Computed values

crystal & space group & theory & remark & result \\
\hline
Sc4AgAuGa2 & R-3m & DFT (r2SCAN) & - & C11 161 GPa; C12 65.6 GPa; C13 55.1 GPa; C33 171 GPa; C44 37.4 GPa; C14 -14.1 GPa \\
TiTaC & C2/m, #12 & DFT (r2SCAN) & - & C11 346 GPa; C12 73.1 GPa; C13 190 GPa; C22 463 GPa; C23 124 GPa; C33 299 GPa \\
Na2Cu(NO3)4 & P21/c & DFT (r2SCAN) & - & C44 13.4 GPa; C55 8.3 GPa; C66 12.8 GPa; C15 2.9 GPa; C25 1.9 GPa; C35 -3.1 GPa \\
ZrTi2Zn3 & P4/mmm, #123 & DFT (r2SCAN) & - & C11 141 GPa; C12 98.4 GPa; C13 98.9 GPa; C33 147 GPa; C44 95.1 GPa; C66 99.9 GPa \\
Hf4NbC5 & I4/m & DFT (r2SCAN) & - & C16 10.0 GPa \\
SnN2Se2 & C2/m, #12 & r2SCAN+rVV10 & - & C11 74.9 GPa; C12 18.7 GPa; C13 3.4 GPa; C22 74.1 GPa; C23 4.2 GPa; C33 12.7 GPa \\
Ta3Ga2 & P4/mbm & DFT (r2SCAN) & - & C11 354 GPa; C12 123 GPa; C13 140 GPa; C33 297 GPa; C44 150 GPa; C66 113 GPa \\
BaCu2SnSe3S & P1, #1 & r2SCAN+rVV10 & - & C11 53.0 GPa; C12 27.9 GPa; C13 24.1 GPa; C22 65.1 GPa; C23 28.9 GPa; C33 84.9 GPa \\
Nb6IrPt & Pm-3, #200 & DFT (r2SCAN) & - & C11 410 GPa; C12 133 GPa; C44 76.5 GPa \\
LaGeBi & Cmcm, #63 & r2SCAN+rVV10 & - & C44 40.3 GPa; C55 62.8 GPa; C66 37.1 GPa \\
Ta3Nb2 & I4/mmm, #139 & DFT (r2SCAN) & - & C11 268 GPa; C12 154 GPa; C13 155 GPa; C33 269 GPa; C44 49.1 GPa; C66 50.4 GPa \\
B3AsO6 & C2, #5 & DFT (r2SCAN) & - & C11 207 GPa; C12 79.8 GPa; C13 40.7 GPa; C22 58.9 GPa; C23 11.8 GPa; C33 153 GPa \\
Hf2FeSi2 & C2/m, #12 & DFT (r2SCAN) & - & C44 116 GPa; C55 105 GPa; C66 122 GPa; C15 -10.0 GPa; C25 8.9 GPa; C35 7.0 GPa \\
CaRu(PO4)2 & C2/m & DFT (r2SCAN) & - & C44 78.1 GPa; C55 54.4 GPa; C66 49.1 GPa; C15 -27.5 GPa; C25 -24.8 GPa; C35 -11.9 GPa \\
BaCuP2O7 & P-1, #2 & DFT (r2SCAN) & - & C45 -4.2 GPa; C46 0.2 GPa; C56 4.8 GPa \\
Zr3TiSb2As2 & P3m1, #156 & DFT (r2SCAN) & - & C11 166 GPa; C12 74.9 GPa; C13 87.9 GPa; C33 184 GPa; C44 106 GPa; C14 2.8 GPa \\
Ag2HfTeO6 & R3 & DFT (r2SCAN) & elastically unstable & C11 196 GPa; C12 125 GPa; C13 65.0 GPa; C33 93.4 GPa; C44 -3.0 GPa; C14 2.9 GPa \\
Rh5Te8 & P-3m1, #164 & DFT (r2SCAN) & - & C11 125 GPa; C12 64.6 GPa; C13 44.1 GPa; C33 87.0 GPa; C44 33.8 GPa; C14 6.5 GPa \\
NaNb3Cl8 & R-3m & DFT (r2SCAN) & - & C11 82.9 GPa; C12 27.0 GPa; C13 8.4 GPa; C33 25.6 GPa; C44 7.0 GPa; C14 -1.7 GPa \\
PdPtSn4 & P4/mmm, #123 & DFT (r2SCAN) & - & C11 134 GPa; C12 83.0 GPa; C13 79.2 GPa; C33 137 GPa; C44 25.6 GPa; C66 28.5 GPa \\
C12H10CoN6O6 & P2_1/c, #14 & r2SCAN+rVV10 & - & C46 -1.7 GPa \\
C20H20I3N4O2Re & P-1, #2 & r2SCAN+rVV10 & - & C45 -1.5 GPa; C46 -0.4 GPa; C56 2.4 GPa \\
Rb3Mo2Cl9 & P6_3/mmc, #194 & r2SCAN+U+rVV10 & - & C11 36.0 GPa; C12 12.8 GPa; C13 8.4 GPa; C33 30.6 GPa; C44 3.4 GPa \\
C16H22La2O14P4 & P-1 & r2SCAN+rVV10 & - & C45 4.7 GPa; C46 2.5 GPa; C56 -0.9 GPa \\